Simulation summary

Crystal & Symmetry & System & Functional & Net moment [μB per atom] \\
\hline
rhombohedral Ga$_2$Co$_4$FeMn & R3m & ordered, space group R3m, 75% unlike pairs & r²SCAN & 1.2 \\
monoclinic Pt$_6$Rh$_2$CoSc$_3$ & C2/m & - & HSE & 0.3 \\